formula & symmetry & case & functional & chroma C* & share of sunlight that a flat surface absorbs [%] & transmittance of daylight through a film 10 nm thick [%] & width of the hyperbolic range of photon energy [eV] & contrast of the reflectance between polarisations at 633 nm [points] \\
\hline
TlY$_2$Te$_6$ & I4/mmm & wavelength: 633, thickness: 10 & r²SCAN & 23 & 44 & 68 & 1.72 & 32 \\